{"formula": "K2Sb2Se6Ti", "sg": "C2/m, monoclinic", "xc": "r2SCAN+rVV10", "electron occupation of the 3p subshell per potassium atom": 6.0, "centroid of the occupied K 3p PDOS (E_VBM = 0) [eV]": -14.50, "electron occupation of the 3d subshell per titanium atom": 2.6, "centroid of the occupied Ti 3d PDOS (E_VBM = 0) [eV]": -2.75, "electron occupation of the 5s subshell per antimony atom": 1.9, "centroid of the occupied Sb 5s PDOS (E_VBM = 0) [eV]": -8.63}